Task: estimate the r2SCAN result for rhombohedral scandium niobium oxide ScNb3O6 [R-3, rhombohedral] (remark: without LO-TO splitting).
Answer: highest zone-center phonon frequency 766 cm-1

Task: estimate the HSE06 result for monoclinic barium pyrocarbonate (BaC2O5) [C2/c, monoclinic] (remark: without LO-TO splitting).
Answer: highest zone-center phonon frequency 1727 cm-1

Q: What does r2SCAN give for Na2BiInSe4 [P2/c] (remark: without LO-TO splitting)?
A: The highest zone-center phonon frequency is 210 cm-1.

Q: What does r2SCAN+U give for triclinic Na8Cu4Ti3SnO16 [P-1, triclinic] (remark: without LO-TO splitting)?
A: The highest zone-center phonon frequency is 655 cm-1.